Crystal & Symmetry & System & Theory & Result \\
\hline
Sc-Ag-Al compound ScAg3Al2 & P63/mmc & - & HSE06 & near-Fermi-level density of states (DOS, window half-width ≈ 0.4 eV) 0.353 states/eV per atom \\
Hf4ZrBN4 & I4/m & - & r²SCAN & near-Fermi-level density of states (DOS, window half-width ≈ 0.4 eV) 0.234 states/eV per atom; excess enthalpy over a mechanical mixture of I4/m Hf5BN4 and I4/m Zr5BN4 1.251 meV per atom \\
Mg-Ag-Sn compound Mg3Ag3Sn & P63/m & neutral V(Mg), 28-atom cell & HISS & near-Fermi-level density of states (DOS, window half-width ≈ 0.4 eV) 0.244 states/eV per atom \\
platinum telluride PtTe & R-3m & Nb(Pt), 1 in 14 & HSE06 & near-Fermi-level density of states (DOS, window half-width ≈ 0.4 eV) 0.370 states/eV per atom \\